Crystal; Space group; System; Theory; Remark; Result
rutile GeO2; P42/mnm; nitrogen–vacancy defect pair (N_O–v_O), charge +2, spin 1/2, about C2v symmetry, nucleus: O with 3 Ge at 1.87 to 1.90 Å, 5.15 Å from the atom with the most spin, mean of 4 alike; r2SCAN on HSE06 geometries; in a test radical the isotropic part was over 25% off the all-electron value; "isotropic hyperfine parameter a for ¹⁷O -0.79 MHz; b(¹⁷O) in A∥ = a + 2b -0.50 MHz"
the gas-phase dissociative electron attachment e⁻ + Mo(O)EtCl → Mo(O)Et + Cl⁻; -; -; B2GP-PLYP-D3(BJ)//ωB97X-D3(BJ); "not checked against measurements; a ground state's spin is unsure"; thermochemical reaction threshold ΔE(0 K) 1.27 eV
aqueous cleavage of the Ga-O bond of Ga(OH)2(H2O)-OZn(OH)(H2O)2 (a cluster model of an oxide of In, Ga, Zn or Sn, such as IGZO or ITO) by H2O2 (keeping its O-O bond); -; plus 3 explicit H2O, etchant conc. 1 M, route beginning with attachment of the incoming group to the metal; ωB97M-V/SMD//B3LYP-D4; "this method missed its lab check; the metal has fewer neighbors than in many solids, so may react far more easily than its film; the metal may hold too few waters; ωB97M-V's barriers on metals are below measured ones; forms with a further bridge, which can be much lower, were left out"; "Gibbs free energy barrier at 25 °C (largest rise from the reactants or any preceding minimum) 45.6 kJ mol⁻¹; log10 of the per-bond transition state theory rate in s⁻¹ at 25 °C in 1 M etchant 4.8"
substitutional Cr on the Hf site in freestanding 1T-HfSe2 monolayer; -; -; r2SCAN+rVV10; -; stable charge state at midgap Fermi level -1 e
reduced-density amorphous InGaZnO4 (ρ = 5.24 g cm⁻³); -; "Zn atom (neighbours O at 1.97, 1.98, 2.11 and 2.31 Å; H at 1.74 Å; nearest metal Ga at 2.78 Å; 1.74 Å from the defect) at an O vacancy holding one H (charge +1; as H on metal; the missing O was bonded to 1 In and 2 Zn; nearest metals Zn at 1.8 Å, In at 2.2 Å, Zn at 2.9 Å, Ga at 3.1 Å and Ga at 3.2 Å)"; HSE06 on r2SCAN geometries; "such values missed their lab check; a learned potential made the glass"; "⁶⁷Zn quadrupole coupling constant (C_Q) 20.5 MHz; quadrupole asymmetry parameter η 0.41"
otherwise H-passivated Si(001)-2×1 surface; -; "reaction B2H6(g) → BH3* + BH3(g) (dissociative adsorption; one BH3 stays on the Ga atom) at the two atoms of one dimer (bare Si and bare Ga), cell cross-section 2.36 nm² parallel to the surface"; r2SCAN+rVV10; the saddle covers only part of the step; "zero-point vibrational contribution to the activation energy out of the adsorbed precursor state -0.08 eV; zero-point correction to E_TS, with the separated reactants as the zero of energy -0.05 eV"
Al-Zr compound Al3Zr; I4/mmm; oxygen interstitial defect, ZrAl3 prototype, tI16; RPBE + defect scattering theory; not checked against measurements; orientationally averaged specific residual resistivity (dilute limit) 37.6 μΩ cm per at.%
wz-AlN:Ca,Hf with 8.33% Ca and 8.33% Hf as percentages of all cation sites; -; (0001) growth plane, +1% biaxial strain, disorder represented by a single quasi-random Al40Ca4Hf4N48 supercell; GGA-PBEsol; not checked against measurements; "low-frequency dielectric constant for E ⊥ c, clamped cell 9.43; static dielectric constant along c at fixed strain 12.12"
monoclinic CoSb2; -; structure optimized with r2SCAN, axes chosen so that c > a > b; PBEsol + Boltzmann transport with a constant mean free path; not checked against measurements; "three-axis-averaged transverse orbital Δρ/ρ(0) at Bℓ = 100 T nm (ℓ the mean free path) 2.5 %; three-axis-averaged transverse orbital Δρ/ρ(0) at Bℓ = 1000 T nm (ℓ the mean free path) 130 %; orbital magnetoresistance with field parallel to current (average of three axes, B times mean free path = 100 T nm) 0.79 %; orbital magnetoresistance with field parallel to current (average of three axes, B times mean free path = 1000 T nm) 19 %"
gaseous SnCl; -; name: tin monochloride; ωB97M-V//ωB97X-D3(BJ); not checked against measurements; "vertical ionization energy 7.23 eV; ionization energy (adiabatic) 7.16 eV; E(neutral) − E(anion) with both at the neutral equilibrium geometry 1.16 eV; electron affinity E(optimized neutral) − E(optimized anion) 1.30 eV; vertical detachment energy of the anion 1.39 eV"
interstitial O in a non-crystalline In-Ga-Zn mixed oxide (In:Ga:Zn = 1:3:2 by moles of metal); -; averaged over sites, Fermi level at E_C, chemical potential from ½O2; HISS; "a learned potential made the glass; not checked against measurements, and a related check on crystals missed"; "E_form, charge state 0 0.95 eV; E_form, charge state -2 -2.42 eV"
HfZrO4; Pc; Si on Hf's site, polar orthorhombic phase, Hf and Zr in alternate (001) planes, charge 0, atom: O with 2 Zr at 2.04 to 2.17 Å and 1 Hf at 2.07 Å, 2.4 Å from the defect; r2SCAN ΔSCF; such values missed their lab check; "ΔE_B(O 1s) relative to the same site in the perfect lattice -0.77 eV; O 1s core-level shift with respect to the site-averaged pristine bulk value -0.55 eV; initial-state component of the oxygen 1s XPS chemical shift, referenced to the same crystallographic site in the defect-free host -0.71 eV; final-state relaxation contribution to the O 1s BE shift from the perfect-lattice value at the same site -0.06 eV"
CH3C(CH2)OH(ads) → CH3C(CH)OH(ads) + H(ads) on Si-terminated CoSi2(111); -; -; RPBE//rev-vdW-DF2; -; "energy barrier for the surface reaction from the adsorbed initial state 0.58 eV; energy of the activated complex relative to the reactant in the gas phase 0.50 eV"
indium arsenide (InAs); -; indium-site calcium, defect charge -1, concentration 1e20 cm⁻³, carrier-phonon scattering not included; PBEsol (partly with r2SCAN force constants) + T-matrix and Boltzmann transport; "the same calculation in r2SCAN missed its lab check on dopants that give free carriers; the defect's scattering is probably a little low; the host's gap nearly or wholly closes in this functional"; "lattice thermal conductivity κ_L at 200 K 13.2 W/m-K; lattice thermal conductivity κ_L at 400 K 7.49 W/m-K; lattice thermal conductivity κ_L at 600 K 5.18 W/m-K"
Cu-Al compound Cu3Al; Pmmn; missing copper atom, in the setting with a < b; RPBE + transition-state theory with r2SCAN vibrations; the same calculation in r2SCAN missed its lab check on diffusion in compounds; lg D of the migrating defect in the [010] direction (b axis), D in cm² s⁻¹, 300 °C -7.6
single gas-phase pair of neutral Nb and W atoms; -; lowest-energy state found, with respect to the isolated atoms; scalar-relativistic CCSD(T); "not checked against measurements; lacks spin-orbit coupling, which matters here"; "interatomic potential energy U(r) at r = 1.1 Å 127.2 eV; interatomic potential energy U(r) at r = 1.2 Å 74.81 eV; interatomic potential energy U(r) at r = 1.3 Å 42.47 eV; interatomic potential energy U(r) at r = 1.4 Å 22.42 eV; interatomic potential energy U(r) at r = 1.5 Å 10.16 eV; interatomic potential energy U(r) at r = 1.6 Å 2.923 eV"